Calculated properties

Compound; Space group; Method; Result
SrIrIO6; P312; r2SCAN; "principal component of the electric field gradient at the iridium site 3.09 ×10²¹ V/m²; asymmetry parameter of the electric field gradient at Ir 0.00"
Sc2Rh4Ir2B; I4/mmm; r2SCAN; "principal component of the electric field gradient at the iridium site -16.0 ×10²¹ V/m²; asymmetry parameter of the electric field gradient at Ir 0.00; abs(CQ) for Ir 317 MHz; highest zero-field quadrupole resonance frequency of the Ir nuclei 158 MHz; principal component of the electric field gradient at the boron site -0.39 ×10²¹ V/m²"
Hf4RhIr2; R-3m; r2SCAN; "principal component of the electric field gradient at the iridium site 3.32 ×10²¹ V/m²; asymmetry parameter of the electric field gradient at Ir 0.00; abs(CQ) for Ir 65.4 MHz; highest zero-field quadrupole resonance frequency of the Ir nuclei 32.7 MHz"
Sc4AuSnN; Cmcm; r2SCAN; "principal component of the electric field gradient at the gold site 38.9 ×10²¹ V/m²; asymmetry parameter of the electric field gradient at Au 0.23; abs(CQ) for Au 514 MHz; highest zero-field quadrupole resonance frequency of the Au nuclei 259 MHz"
Fe2Pd5Au2; C2/m; r2SCAN; "principal component of the electric field gradient at the gold site 8.07 ×10²¹ V/m²; asymmetry parameter of the electric field gradient at Au 0.15; abs(CQ) for Au 107 MHz; highest zero-field quadrupole resonance frequency of the Au nuclei 53.6 MHz"
NiPd14Pt; Amm2; r2SCAN; "principal component of the electric field gradient at the nickel site -1.17 ×10²¹ V/m²; asymmetry parameter of the electric field gradient at Ni 0.75; abs(CQ) for Ni 4.56 MHz; highest zero-field quadrupole resonance frequency of the Ni nuclei 2.49 MHz; principal component of the electric field gradient at the platinum site 1.74 ×10²¹ V/m²; asymmetry parameter of the electric field gradient at Pt 0.77"
RbTlAu2Se2; Amm2; r2SCAN+rVV10; "principal component of the electric field gradient at the gold site -47.3 ×10²¹ V/m²; asymmetry parameter of the electric field gradient at Au 0.13; abs(CQ) for Au 626 MHz; highest zero-field quadrupole resonance frequency of the Au nuclei 314 MHz"
Na2Hg2OsO6; C2/m; r2SCAN; "principal component of the electric field gradient at the mercury site -72.0 ×10²¹ V/m²; asymmetry parameter of the electric field gradient at Hg 0.02"
IrPdZnSn; I-4m2; r2SCAN; "principal component of the electric field gradient at the iridium site 8.85 ×10²¹ V/m²; asymmetry parameter of the electric field gradient at Ir 0.00; abs(CQ) for Ir 175 MHz; highest zero-field quadrupole resonance frequency of the Ir nuclei 87.3 MHz"
Gd5Au2Sb; I4/mcm; r2SCAN; "principal component of the electric field gradient at the gold site -9.01 ×10²¹ V/m²; asymmetry parameter of the electric field gradient at Au 0.61; abs(CQ) for Au 119 MHz; highest zero-field quadrupole resonance frequency of the Au nuclei 63.2 MHz"
CaIr2Al3; Cmcm; r2SCAN; "principal component of the electric field gradient at the iridium site -30.7 ×10²¹ V/m²; asymmetry parameter of the electric field gradient at Ir 0.00"
Zr2Pt2Ge; P4/mbm; r2SCAN; "principal component of the electric field gradient at the platinum site -16.4 ×10²¹ V/m²; asymmetry parameter of the electric field gradient at Pt 0.91"
TlAuSnTe2; P2/c; r2SCAN+rVV10; "principal component of the electric field gradient at the gold site 30.9 ×10²¹ V/m²; asymmetry parameter of the electric field gradient at Au 0.74; abs(CQ) for Au 408 MHz; highest zero-field quadrupole resonance frequency of the Au nuclei 222 MHz"
Y8Ir; P-62m; r2SCAN; "principal component of the electric field gradient at the iridium site 22.5 ×10²¹ V/m²; asymmetry parameter of the electric field gradient at Ir 0.00; abs(CQ) for Ir 445 MHz; highest zero-field quadrupole resonance frequency of the Ir nuclei 222 MHz"
Pd4Pt4Zn; I4/mmm; r2SCAN; "principal component of the electric field gradient at the platinum site 2.28 ×10²¹ V/m²; asymmetry parameter of the electric field gradient at Pt 0.08"
Sr2Pt2Cu; Immm; r2SCAN; "principal component of the electric field gradient at the platinum site -33.5 ×10²¹ V/m²; asymmetry parameter of the electric field gradient at Pt 0.95"
LaYSb; P4/nmm; r2SCAN+rVV10; "principal component of the electric field gradient at the lanthanum site -4.49 ×10²¹ V/m²; asymmetry parameter of the electric field gradient at La 0.00; abs(CQ) for La 22.4 MHz; highest zero-field quadrupole resonance frequency of the La nuclei 4.79 MHz"
Pa2Os3Si; R-3m; r2SCAN; "principal component of the electric field gradient at the osmium site 26.3 ×10²¹ V/m²; asymmetry parameter of the electric field gradient at Os 0.48; abs(CQ) for Os 546 MHz; highest zero-field quadrupole resonance frequency of the Os nuclei 283 MHz"
Ca3AgAu2; Cmmm; r2SCAN; "principal component of the electric field gradient at the gold site -1.52 ×10²¹ V/m²; asymmetry parameter of the electric field gradient at Au 0.33; abs(CQ) for Au 20.1 MHz; highest zero-field quadrupole resonance frequency of the Au nuclei 10.2 MHz"
AuAsO4; Cc; r2SCAN+rVV10; "principal component of the electric field gradient at the gold site 13.2 ×10²¹ V/m²; asymmetry parameter of the electric field gradient at Au 0.99; abs(CQ) for Au 175 MHz; highest zero-field quadrupole resonance frequency of the Au nuclei 101 MHz"
Nb3Rh2Ir; P4/mmm; r2SCAN; "principal component of the electric field gradient at the iridium site 4.99 ×10²¹ V/m²; asymmetry parameter of the electric field gradient at Ir 0.00; abs(CQ) for Ir 98.4 MHz; highest zero-field quadrupole resonance frequency of the Ir nuclei 49.2 MHz"
NaBiSn2S4; Fmm2; r2SCAN; "principal component of the electric field gradient at the sodium site 0.53 ×10²¹ V/m²; asymmetry parameter of the electric field gradient at Na 0.10; abs(CQ) for Na 1.34 MHz; highest zero-field quadrupole resonance frequency of the Na nuclei 0.669 MHz; principal component of the electric field gradient at the bismuth site 15.4 ×10²¹ V/m²; asymmetry parameter of the electric field gradient at Bi 0.78"
BaLaMg2; P4/mmm; r2SCAN; "principal component of the electric field gradient at the lanthanum site 6.96 ×10²¹ V/m²; asymmetry parameter of the electric field gradient at La 0.00"
Y2In; Pnma; r2SCAN; "principal component of the electric field gradient at the indium site -5.82 ×10²¹ V/m²; asymmetry parameter of the electric field gradient at In 0.82; abs(CQ) for In 109 MHz; highest zero-field quadrupole resonance frequency of the In nuclei 17.1 MHz"
Fe6NiPt12; R-3; r2SCAN; "principal component of the electric field gradient at the nickel site -1.20 ×10²¹ V/m²; abs(CQ) for Ni 4.71 MHz; highest zero-field quadrupole resonance frequency of the Ni nuclei 2.35 MHz"
Ti2Fe2CoIrAl2; P-4m2; r2SCAN; "principal component of the electric field gradient at the iridium site 1.60 ×10²¹ V/m²; asymmetry parameter of the electric field gradient at Ir 0.00; abs(CQ) for Ir 31.7 MHz; highest zero-field quadrupole resonance frequency of the Ir nuclei 15.8 MHz"
ThHg2; P63/mmc; r2SCAN; "principal component of the electric field gradient at the thorium site -3.34 ×10²¹ V/m²; abs(CQ) for Th 251 MHz; highest zero-field quadrupole resonance frequency of the Th nuclei 75.3 MHz; principal component of the electric field gradient at the mercury site 10.7 ×10²¹ V/m²; asymmetry parameter of the electric field gradient at Hg 0.00"
PtSi (platinum monosilicide); P4/nmm; r2SCAN; "principal component of the electric field gradient at the platinum site -13.4 ×10²¹ V/m²; asymmetry parameter of the electric field gradient at Pt 0.00"
HfIrGa; P-62m; r2SCAN; "principal component of the electric field gradient at the hafnium site -11.3 ×10²¹ V/m²; asymmetry parameter of the electric field gradient at Hf 0.68; abs(CQ) for Hf 918 MHz; highest zero-field quadrupole resonance frequency of the Hf nuclei 187 MHz"
Zr2Pt2In; P42/mnm; r2SCAN; "principal component of the electric field gradient at the platinum site -11.8 ×10²¹ V/m²; asymmetry parameter of the electric field gradient at Pt 0.89"
AuRhTeO6; P-31c; r2SCAN; "principal component of the electric field gradient at the gold site 0.23 ×10²¹ V/m²; asymmetry parameter of the electric field gradient at Au 0.00; abs(CQ) for Au 3.10 MHz; highest zero-field quadrupole resonance frequency of the Au nuclei 1.55 MHz"
Au2NbAl; P4/mmm; r2SCAN; "principal component of the electric field gradient at the gold site -2.92 ×10²¹ V/m²; asymmetry parameter of the electric field gradient at Au 0.00; abs(CQ) for Au 38.6 MHz; highest zero-field quadrupole resonance frequency of the Au nuclei 19.3 MHz"